DFT-HSE06 predicts that Tc on Ti's site in rutile TiO2 (P42/mnm) (charge 0, spin 3/2, about D2h symmetry, nucleus: Tc with 6 O at 1.99 to 2.00 Å, part of the defect and with the most spin) (remark: transition-metal guests' couplings missed their lab check; the orbital term is left out, and may be large) has an a$_{iso}$ for technetium-99 of -330 MHz and a ⁹⁹Tc dipolar hyperfine constant b (A∥ = a + 2b) of 3.73 MHz.